At the MACE-MPA-0+D3(BJ) (machine-learned potential) level, Sn2ZrS4Se2 [P3m1] shows an elastic constant C44 of 10.22 GPa and a Poisson's ratio (Hill average) of 0.247.